- iridium zinc germanide Ir$_2$ZnGe (space group Fm$\bar{3}$m): HSEsol calculated energy band gap 0.00 eV
- PtSSe (space group P3m1), pressurized to 4 GPa: r2SCAN+D3(BJ) volumetric strain -9.232 %
- potassium lanthanum oxide KLaO$_2$ (space group P6$_3$/mmc): GGA-PBEsol C33 100.8 GPa, C44 16.94 GPa, Poisson's ratio (Voigt–Reuss–Hill average) 0.297, isotropic aggregate V$_P$ 4.878 km/s, transverse elastic wave velocity in the polycrystal 2.622 km/s, elastic-constant Debye temperature T$_D$ 331.0 K
- scandium indium telluride ScInTe$_2$ (space group P6$_3$/mmc): MACE-MPA-0 (machine-learned potential) cell volume per atom 31.2 Å^3/atom